When an O atom (neighbours Ga at 1.85 Å (which has 4 O), Zn at 1.91 Å (4 O), In at 2.14 Å (5 O)) in non-crystalline In–Ga–Zn oxide with [In]:[Ga]:[Zn] = 4:2:3 (defect-free, quenched sample 3, 1 eV broadening, energy scale calibrated to ZnO's measured peak) is calculated with LAK with a full core hole on r²SCAN geometries (remark: not checked against measurements; a learned potential made the glass), the peak cross-section of the O K-edge absorption (1st of 3 peaks) is 0.96 Mb, the peak cross-section of the O K-edge absorption (2nd of 3 peaks) is 0.75 Mb and the peak cross-section of the O K-edge absorption (3rd of 3 peaks) is 0.61 Mb.
We ran r²SCAN with a full core hole on an O atom (neighbours Ga at 1.83 Å (which has 4 O), Zn at 1.94 Å (4 O), In at 2.18 Å (5 O)) in non-crystalline In–Ga–Zn oxide with [In]:[Ga]:[Zn] = 1:3:6 (defect-free, quenched sample 3, 1 eV broadening, energy scale calibrated to ZnO's measured peak) (remark: not checked against measurements; a learned potential made the glass) and found that its peak cross-section of the O K-edge absorption (1st of 3 peaks) is 0.96 Mb, its peak cross-section of the O K-edge absorption (2nd of 3 peaks) is 0.97 Mb and its peak cross-section of the O K-edge absorption (3rd of 3 peaks) is 0.32 Mb.
When an O atom (neighbours Ga at 1.83 Å (which has 4 O), Zn at 1.92 Å (4 O), Zn at 1.93 Å (4 O)) in a-InGaZnO₄ (cooling rate 3 K/ps) (defect-free, quenched sample 1, 1 eV broadening, energy scale calibrated to ZnO's measured peak) is calculated with LAK with a full core hole on r²SCAN geometries (remark: not checked against measurements; a learned potential made the glass), the peak cross-section of the O K-edge absorption (1st of 2 peaks) is 1.20 Mb and the peak cross-section of the O K-edge absorption (2nd of 2 peaks) is 0.37 Mb.
We ran LAK with a full core hole on r²SCAN geometries on an O atom (neighbours Ga at 1.86 Å (which has 4 O), In at 2.23 Å (6 O), In at 2.31 Å (5 O), In at 2.31 Å (6 O)) in a-InGaO (In:Ga = 1:1) (defect-free, quenched sample 3, 1 eV broadening, energy scale calibrated to ZnO's measured peak) (remark: not checked against measurements; a learned potential made the glass) and found that its peak cross-section of the O K-edge absorption (1st of 4 peaks) is 1.04 Mb, its peak cross-section of the O K-edge absorption (2nd of 4 peaks) is 0.85 Mb, its peak cross-section of the O K-edge absorption (3rd of 4 peaks) is 0.54 Mb and its peak cross-section of the O K-edge absorption (4th of 4 peaks) is 0.33 Mb.
We ran r²SCAN with a full core hole on an O atom (neighbours Ga at 1.80 Å (which has 4 O), Ga at 1.96 Å (6 O), In at 2.09 Å (5 O)) in non-crystalline In–Ga–Zn oxide with [In]:[Ga]:[Zn] = 1:1:2 (defect-free, quenched sample 2, 1 eV broadening, energy scale calibrated to ZnO's measured peak) (remark: not checked against measurements; a learned potential made the glass) and found that its peak cross-section of the O K-edge absorption (1st of 4 peaks) is 1.00 Mb, its peak cross-section of the O K-edge absorption (2nd of 4 peaks) is 0.73 Mb, its peak cross-section of the O K-edge absorption (3rd of 4 peaks) is 0.74 Mb and its peak cross-section of the O K-edge absorption (4th of 4 peaks) is 0.48 Mb.
When an O atom (neighbours In at 2.11 Å (which has 5 O), In at 2.23 Å (6 O), In at 2.25 Å (5 O), In at 2.42 Å (5 O); 2.62 Å from the defect) at an O vacancy (charge 0; the missing O was bonded to 3 In; nearest metals In at 1.8 Å, In at 1.8 Å, In at 3.0 Å, In at 3.2 Å and In at 3.5 Å) in non-crystalline In–Ga–Zn oxide with [In]:[Ga]:[Zn] = 10:1:1 (1 eV broadening, energy scale calibrated to ZnO's measured peak) is calculated with r²SCAN with a full core hole (remark: not checked against measurements; a learned potential made the glass), the peak cross-section of the O K-edge absorption (1st of 3 peaks) is 1.10 Mb, the peak cross-section of the O K-edge absorption (2nd of 3 peaks) is 0.71 Mb and the peak cross-section of the O K-edge absorption (3rd of 3 peaks) is 0.72 Mb.
We ran LAK with a full core hole on r²SCAN geometries on an O atom (neighbours Ga at 1.83 Å (which has 4 O), Zn at 1.93 Å (4 O), In at 2.22 Å (6 O)) in amorphous In-Ga-Zn oxide (In:Ga:Zn = 1:1:4) (defect-free, quenched sample 4, 1 eV broadening, energy scale calibrated to ZnO's measured peak) (remark: not checked against measurements; a learned potential made the glass) and found that its peak cross-section of the O K-edge absorption (1st of 4 peaks) is 0.86 Mb, its peak cross-section of the O K-edge absorption (2nd of 4 peaks) is 0.91 Mb, its peak cross-section of the O K-edge absorption (3rd of 4 peaks) is 0.68 Mb and its peak cross-section of the O K-edge absorption (4th of 4 peaks) is 0.36 Mb.
We ran r²SCAN with half a core hole on an O atom (neighbours In at 2.07 Å (which has 5 O), In at 2.11 Å (5 O), In at 2.18 Å (6 O)) in non-crystalline In–Ga–Zn oxide with [In]:[Ga]:[Zn] = 2:1:1 (defect-free, quenched sample 1, 1 eV broadening, energy scale calibrated to ZnO's measured peak) (remark: not checked against measurements; a learned potential made the glass) and found that its peak cross-section of the O K-edge absorption (1st of 3 peaks) is 1.01 Mb, its peak cross-section of the O K-edge absorption (2nd of 3 peaks) is 0.82 Mb and its peak cross-section of the O K-edge absorption (3rd of 3 peaks) is 0.88 Mb.
When an O atom (neighbours Zn at 1.95 Å (which has 4 O), Zn at 2.04 Å (4 O), In at 2.10 Å (5 O), In at 2.14 Å (6 O)) in amorphous In-Ga-Zn oxide (In:Ga:Zn = 1:3:2) (defect-free, quenched sample 2, 1 eV broadening, energy scale calibrated to ZnO's measured peak) is calculated with LAK with a full core hole on r²SCAN geometries (remark: not checked against measurements; a learned potential made the glass), the peak cross-section of the O K-edge absorption (1st of 4 peaks) is 0.93 Mb, the peak cross-section of the O K-edge absorption (2nd of 4 peaks) is 0.86 Mb, the peak cross-section of the O K-edge absorption (3rd of 4 peaks) is 0.67 Mb and the peak cross-section of the O K-edge absorption (4th of 4 peaks) is 0.39 Mb.
We ran r²SCAN with a full core hole on an O atom (of a hydroxyl; neighbours Ga at 2.04 Å (which has 5 O), Ga at 2.07 Å (5 O), Zn at 2.13 Å (5 O); H at 0.974 Å; 0.97 Å from the defect) at interstitial H (charge +1; as a hydroxyl; nearest metals Ga at 2.3 Å, Zn at 2.4 Å, Ga at 2.5 Å, Ga at 2.9 Å and In at 3.3 Å) in non-crystalline In–Ga–Zn oxide with [In]:[Ga]:[Zn] = 2:1:2 (1 eV broadening, energy scale calibrated to ZnO's measured peak) (remark: not checked against measurements; a learned potential made the glass; includes a lasting rearrangement of the glass) and found that its peak cross-section of the O K-edge absorption (1st of 3 peaks) is 2.15 Mb, its peak cross-section of the O K-edge absorption (2nd of 3 peaks) is 0.78 Mb and its peak cross-section of the O K-edge absorption (3rd of 3 peaks) is 0.60 Mb.
We ran LAK with a full core hole on r²SCAN geometries on the mean spectrum of 8 random O atoms in non-crystalline In–Ga–Zn oxide with [In]:[Ga]:[Zn] = 5:1:6 (defect-free, quenched sample 2, 1 eV broadening, energy scale calibrated to ZnO's measured peak) (remark: not checked against measurements; a learned potential made the glass) and found that its peak cross-section of the O K-edge absorption (1st of 2 peaks) is 0.92 Mb and its peak cross-section of the O K-edge absorption (2nd of 2 peaks) is 0.68 Mb.
When an O atom (neighbours Zn at 2.00 Å (which has 4 O), In at 2.15 Å (5 O), In at 2.19 Å (5 O), In at 2.20 Å (6 O)) in amorphous In-Ga-Zn oxide (In:Ga:Zn = 3:1:2) (defect-free, quenched sample 2, 1 eV broadening, energy scale calibrated to ZnO's measured peak) is calculated with r²SCAN with half a core hole (remark: not checked against measurements; a learned potential made the glass), the peak cross-section of the O K-edge absorption (1st of 2 peaks) is 1.37 Mb and the peak cross-section of the O K-edge absorption (2nd of 2 peaks) is 0.78 Mb.
When an O atom (neighbours Zn at 1.94 Å (which has 4 O), Zn at 2.00 Å (4 O), In at 2.12 Å (6 O), In at 2.15 Å (6 O)) in a-InZnO (In:Zn = 1:3) (defect-free, quenched sample 4, 1 eV broadening, energy scale calibrated to ZnO's measured peak) is calculated with r²SCAN with half a core hole (remark: not checked against measurements; a learned potential made the glass), the peak cross-section of the O K-edge absorption (1st of 2 peaks) is 1.13 Mb and the peak cross-section of the O K-edge absorption (2nd of 2 peaks) is 1.12 Mb.
We ran r²SCAN with a full core hole on an O atom (neighbours Ga at 1.80 Å (which has 4 O), In at 2.05 Å (6 O), In at 2.26 Å (5 O)) in non-crystalline In–Ga–Zn oxide with [In]:[Ga]:[Zn] = 1:2:1 (defect-free, quenched sample 4, 1 eV broadening, energy scale calibrated to ZnO's measured peak) (remark: not checked against measurements; a learned potential made the glass) and found that its peak cross-section of the O K-edge absorption (1st of 2 peaks) is 0.88 Mb and its peak cross-section of the O K-edge absorption (2nd of 2 peaks) is 1.04 Mb.
We ran LAK with a full core hole on r²SCAN geometries on an O atom (neighbours In at 2.09 Å (which has 5 O), In at 2.19 Å (6 O), In at 2.28 Å (6 O), In at 2.34 Å (5 O); 2.37 Å from the defect) at an O vacancy (charge +2; the missing O was bonded to 3 In and 1 Zn; nearest metals Zn at 2.1 Å, In at 2.2 Å, In at 2.5 Å, In at 2.7 Å and Zn at 3.4 Å) in a-InZnO (In:Zn = 1:1) (1 eV broadening, energy scale calibrated to ZnO's measured peak) (remark: not checked against measurements; a learned potential made the glass) and found that its peak cross-section of the O K-edge absorption (1st of 4 peaks) is 1.07 Mb, its peak cross-section of the O K-edge absorption (2nd of 4 peaks) is 0.68 Mb, its peak cross-section of the O K-edge absorption (3rd of 4 peaks) is 0.65 Mb and its peak cross-section of the O K-edge absorption (4th of 4 peaks) is 0.38 Mb.
When the mean spectrum of 8 random O atoms in a-InGaO (In:Ga = 3:1) (defect-free, quenched sample 1, 1 eV broadening, energy scale calibrated to ZnO's measured peak) is calculated with LAK with a full core hole on r²SCAN geometries (remark: not checked against measurements; a learned potential made the glass), the peak cross-section of the O K-edge absorption (1st of 2 peaks) is 0.94 Mb and the peak cross-section of the O K-edge absorption (2nd of 2 peaks) is 0.71 Mb.
When the mean spectrum of 32 random O atoms in non-crystalline In–Ga–Zn oxide with [In]:[Ga]:[Zn] = 4:1:1 (defect-free, 1 eV broadening, energy scale calibrated to ZnO's measured peak) is calculated with r²SCAN with a full core hole (remark: not checked against measurements; a learned potential made the glass), the peak cross-section of the O K-edge absorption (1st of 2 peaks) is 0.93 Mb and the peak cross-section of the O K-edge absorption (2nd of 2 peaks) is 0.77 Mb.
When an O atom (neighbours In at 2.12 Å (which has 6 O), In at 2.14 Å (6 O), In at 2.18 Å (5 O), In at 2.28 Å (4 O); 3.66 Å from the defect) at an O vacancy (charge 0; the missing O was bonded to 3 In; nearest metals In at 1.7 Å, In at 2.0 Å, In at 2.6 Å, Zn at 3.3 Å and In at 3.6 Å) in non-crystalline In–Ga–Zn oxide with [In]:[Ga]:[Zn] = 3:1:1 (1 eV broadening, energy scale calibrated to ZnO's measured peak) is calculated with LAK with a full core hole on r²SCAN geometries (remark: not checked against measurements; a learned potential made the glass), the peak cross-section of the O K-edge absorption (1st of 3 peaks) is 0.91 Mb, the peak cross-section of the O K-edge absorption (2nd of 3 peaks) is 0.68 Mb and the peak cross-section of the O K-edge absorption (3rd of 3 peaks) is 0.36 Mb.
We ran LAK with a full core hole on r²SCAN geometries on an O atom (neighbours Ga at 1.87 Å (which has 5 O), Ga at 1.96 Å (5 O), Ga at 1.97 Å (5 O)) in Ga₂O₃ in the amorphous phase (defect-free, quenched sample 2, 1 eV broadening, energy scale calibrated to ZnO's measured peak) (remark: not checked against measurements; a learned potential made the glass) and found that its peak cross-section of the O K-edge absorption (1st of 4 peaks) is 1.37 Mb, its peak cross-section of the O K-edge absorption (2nd of 4 peaks) is 0.73 Mb, its peak cross-section of the O K-edge absorption (3rd of 4 peaks) is 0.74 Mb and its peak cross-section of the O K-edge absorption (4th of 4 peaks) is 0.48 Mb.